DFT results

Ir (space group Fm-3m, no. 225), dissolved Be
functional: r2SCAN
remark: this method missed its lab check on differences between solutes
equilibrium activation energy of diffusion by vacancies, from its most stable site: 3.50 eV

cubic SrTiO3 (Pm-3m) with Y on 3.7% of the Sr sites (6.2×10²⁰ cm⁻³), periodic array of neutral dopants, at the undoped r2SCAN lattice, no spin-orbit coupling
functional: TASK on r²SCAN geometries
remark: the same calculation in HSE06 missed its lab check; forms that distort the whole host were lower
calculated change in the band gap on doping (between the host-like band edges): 0.071 eV

bare Cu2O(111), N atom (in C6H16NSi; bonded to 2 C and Si, and to Cu of the surface) of reacted SiH3(NiPr2) (split into C6H16NSi (on Cu and O) and H (on Cu)), coverage 0.81 per nm²
functional: r²SCAN ΔSCF on r²SCAN+rVV10 geometries
remark: not checked against measurements; another termination may be more stable; the surface is metastable, as it has a lower form; includes a rearrangement of the slab; other products may be lower
core-level N 1s binding-energy shift (relative to N bonded to 2 C and Si in gaseous SiH3(NiPr2)): 0.95 eV
initial-state part of the N 1s shift (relative to N bonded to 2 C and Si in gaseous SiH3(NiPr2)): 2.83 eV
final-state (screening) part of the N 1s shift (relative to N bonded to 2 C and Si in gaseous SiH3(NiPr2)): -1.88 eV

amorphous In-Ga-Zn oxide (In:Ga:Zn = 2:1:1), In atom (bonded to 6 O; 3.26 Å from the defect) at an O vacancy holding one H (charge -1; as H on metal; the missing O was bonded to 1 In and 2 Ga; nearest metals Ga at 1.9 Å, Ga at 2.0 Å, In at 2.3 Å, In at 3.0 Å and Zn at 3.5 Å)
functional: LAK on r²SCAN geometries
remark: such values missed their lab check, which had only other elements; a learned potential made the glass; it may ionize in a larger cell; metals trap two of the electrons, and in HSE06 such forms are almost never as stable as charge +1
quadrupole coupling C_Q of ¹¹⁵In: -169 MHz

rutile GeO2 (space group P42/mnm), As on Ge's site next to As on Ge's site, charge +1, spin 1/2, about C2v symmetry, nucleus: Ge with 6 O at 1.86 to 1.91 Å, 3.44 Å from the atom with the most spin, mean of 2 alike
functional: PBEsol on HSE06 geometries
remark: this charge is never the stable one; the isotropic part lacks core polarization
isotropic ⁷³Ge hyperfine coupling a: -23.9 MHz
axial ⁷³Ge hyperfine coupling b (A∥ = a + 2b): -0.24 MHz

scandium-doped TiO₂ anatase with interstitial lithium (1 Sc in place of Ti and 1 Li_int in 16 formula units), lowest arrangement found, stress-free, space group Pmm2
functional: PBEsol
remark: not checked against measurements
calculated band gap: 2.07 eV

reaction SiH(CH3)3* → SiH(CH3)2* + CH3* on Ru(0001) precovered with 3.1 Me-amd per nm², 1.59 nm² cell, Me-amd: N,N'-dimethylacetamidinate
functional: RPBE//rev-vdW-DF2
remark: the barrier may be too high, as the path starts above the reactants' lowest state; the barrier may be too low, as DFT didn't follow the whole path
energy of the transition state relative to the gas-phase reactant: 3.80 eV

anatase cell of 16 TiO₂ units in which lutetium replaces 1 of the titanium atoms and fluorine replaces 1 of the oxygen atoms, lowest arrangement found, stress-free, space group Pmm2, the ideal anatase cell's axes a ≤ b
functional: LDA
remark: not checked against measurements; functionals disagree on whether it's polar; the cell is polar, so this may be a frozen ferroelectric's response; includes local shifts around the defects
ionic polarization from formal charges: 1.7 μC/cm²

clean RuAl(110) surface, N atom (in C11H22HfN3; bonded to 2 C and Hf; one of 2 alike) of reacted HfCp(NMe2)3 (split into C11H22HfN3 (on Al and Ru) and H (on Ru)), coverage 1.00 per nm²
functional: r²SCAN ΔSCF on r²SCAN+rVV10 geometries
remark: not checked against measurements; other products may be lower; the hole is probably overscreened in this small cell
core-level N 1s binding-energy shift (relative to N bonded to 2 C and Hf in gaseous HfCp(NMe2)3, a mean over 3 such atoms, after adding the adsorbate-free surface's work function): -0.31 eV
final-state (screening) part of the N 1s shift (relative to N bonded to 2 C and Hf in gaseous HfCp(NMe2)3, a mean over 3 such atoms, after adding the adsorbate-free surface's work function): -1.56 eV

P-4m2 phase of Si₃Ge with manganese substituted for 6.25% of its germanium atoms (7.5×10²⁰ dopants per cm³), ordered alloy, periodic array of neutral dopants, at the undoped r2SCAN lattice, no spin-orbit coupling
functional: LAK on r²SCAN geometries
remark: not checked against measurements; the valence band edge is ill-defined
mean energy of the minority-spin Mn d level in the conduction band (above the valence band edge): 1.68 eV
bottom of the minority-spin Mn d level in the conduction band (above the valence band edge): 0.93 eV
top of the minority-spin Mn d level in the conduction band (above the valence band edge): 2.73 eV
filling of the minority-spin Mn d level in the conduction band: 0.0 %
share on Mn of the minority-spin Mn d level in the conduction band: 50 %

breaking of the Si-Ge bond in a cluster model of SiGe, SiH₂(GeH₃)-GeH₃, on reaction with HF in the aqueous phase, no further explicit waters, etchant at 1 mol/L, direct path with no adduct
functional: ωB97M-V/C-PCM//B3LYP-D4
remark: this method missed its lab check; the change with temperature is unreliable; ωB97M-V's barriers for Ge and SiGe are far above those from measured etch rates
log10 of the Eyring rate per bond in s⁻¹ (80 °C, 1 mol/L of etchant): -17.5

perovskite BaTiO₃ with 1 La and 1 Li both substituting for Ba per 8 formula units, lowest arrangement found, stress-free, space group P4mm, pseudocubic axes a ≤ b ≤ c, single domain at 0 K and fixed strain
functional: PBEsol
remark: the same calculation in r2SCAN+rVV10 missed its lab check; the cell is polar, so this may be a frozen ferroelectric's response
permittivity between fields of ±1 MV/cm (along b): 190
polarization induced by 1 MV/cm (along b): 16.71 μC/cm²
energy density stored at 1 MV/cm (along b): 5.24 J/cm³

a-Al₂O₃/bixbyite In₂O₃(001), added Cl atom (bonded to 2 Al at 2.19 to 2.43 Å with an angle of 116°; 2.1 Å into the amorphous Al2O3 from the interface) at an O vacancy with added Cl (charge +1; 2.1 Å into the amorphous Al2O3 from the interface) in a stack
functional: HSE06
remark: one small model of the interface; includes a wider rearrangement of the stack
intrinsic-atomic-orbital (IAO) charge of Cl (ground state): -0.14 e

bilayer of BiTeBr (Te-Bi-Br from the bottom) in AbC BaC stacking, sites lettered from the bottom, anions in capitals
functional: r²SCAN+rVV10
interlayer spacing between the facing atomic planes: 3.148 Å
interlayer shear mode of rigid layers: 12.3 cm-1
interlayer breathing mode of rigid layers: 21.5 cm-1

a-Ga-Zn-O (cation ratio Ga:Zn = 1:2), Zn atom (bonded to 4 O; to 5 O without the defect; 3.22 Å from the defect) at an O vacancy (charge 0; the missing O was bonded to 1 Ga and 3 Zn; nearest metals Zn at 1.4 Å, Zn at 1.8 Å, Zn at 1.8 Å, Ga at 3.2 Å and Zn at 3.2 Å)
functional: r2SCAN
remark: such values missed their lab check; a learned potential made the glass; includes a lasting rearrangement of the glass
quadrupole coupling C_Q of ⁶⁷Zn: 37.2 MHz
field-gradient asymmetry η: 0.42

amorphous InGaZnO_x (In/Ga/Zn molar ratio 5/1/6), O atom (bonded to 4 In; 3.70 Å from the defect) at interstitial H (charge -1; as a hydroxyl; nearest metals In at 2.7 Å, Zn at 2.7 Å, Ga at 2.8 Å, Zn at 2.8 Å and Zn at 3.3 Å)
functional: r2SCAN
remark: such values missed their lab check; a learned potential made the glass; it may ionize in a larger cell; metals trap two of the electrons, and in HSE06 such forms are almost never as stable as charge +1
quadrupole coupling C_Q of ¹⁷O: -2.52 MHz
field-gradient asymmetry η: 0.43

4H-SiC, Cl-on-C substitution adjacent to a vanadium-on-Si substitution, 4H polytype, charge +2, spin 1, on the quasi-cubic site of C and the quasi-cubic site of Si, about C3v symmetry, nucleus: V with 4 C at 1.98 to 2.41 Å and 1 Cl at 2.35 Å, part of the defect and with the most spin
functional: DD-PBE0 on HSE06 geometries
net spin on the atom (in its Voronoi cell): 1.730 electrons

amorphous InGaZnO_x (In/Ga/Zn molar ratio 3/2/1), In atom (bonded to 6 O at 2.12 to 2.19 Å), defect-free, quenched sample 3
functional: r2SCAN
remark: such values missed their lab check, which had only other elements; a learned potential made the glass; the sign means little, as η is near 1
quadrupole coupling C_Q of ¹¹⁵In: 88 MHz
field-gradient asymmetry η: 0.90

gas-phase dissociative ionization e⁻ + Mg(OH)(dmap) → Mg(OH)⁺ + dmap + 2 e⁻, dmap: 1-dimethylamino-2-propoxo
functional: B2GP-PLYP-D3(BJ)//ωB97X-D3(BJ)
remark: not checked against measurements
thermochemical threshold energy at 0 K: 12.46 eV

cubic SiC (3C, F-43m) doped with 7.6×10²⁰ cm⁻³ Se (1.56% of the C sites), periodic array of neutral dopants, at the undoped r2SCAN lattice, no spin-orbit coupling
functional: HSE06 on r²SCAN geometries
remark: this method missed its lab check
calculated change in the band gap on doping (between the host-like band edges): -0.123 eV

cleavage of the Si–O bond of Si(CH₃)₂(OH)–OSiH₃ in water by HO₂⁻ acting without breaking its own O–O bond (cluster model of a low-k organosilicate dielectric), 3 further explicit waters, etchant at 1 mol/L, associative path
functional: B3LYP-D4/C-PCM
remark: this method missed its lab check
Gibbs energy rise at 25 °C (between the two points that set ωB97M-V's barrier): 72.2 kJ/mol

OH(ads) on diamond(111) with one C–H bond per topmost C atom, coverage 1.14 per nm², reacted: OH2 (with H from the surface, unbound)
functional: RPBE-D3//r²SCAN+rVV10
remark: not checked against measurements
reactive adsorption energy from the gas (negative if exothermic): -1.18 eV

MoP (space group P-6m2, no. 187), Oᵢ, under 1 bar of O2, if no compound forms
functional: RPBE on rescaled r²SCAN geometries
remark: not checked against measurements
log10 of the solubility in O atoms per host atom (100 °C): -15.9
log10 of the solubility in O atoms per host atom (400 °C): -11.1
log10 of the solubility in O atoms per host atom (800 °C): -8.8

the reaction Rh(C2H4)2(acac)* → Rh(C2H4)2* + acac* on Rh(111) precovered with 10.2 H per nm², 1.57 nm² cell, acac: acetylacetonate
functional: optB88-vdW//rev-vdW-DF2
remark: the same calculation in rev-vdW-DF2 missed its lab check on clean surfaces' barriers; any barrier to entering the layer is left out
energy of the transition state relative to the gas-phase reactant: -1.66 eV